| Compound | Symmetry | Case | Method | Sn isomer shift relative to CaSnO3 or SnO2 [mm/s] | Sn quadrupole splitting [mm/s] | V_zz(Sn) [×10²¹ V/m²] | Quadrupole asymmetry parameter for tin |
|---|---|---|---|---|---|---|---|
| Pd6AlSn2 | #189 | Sn-119 Moessbauer spectrometry | r²SCAN | 1.62 | -1.05 | 12.7 | 0.00 |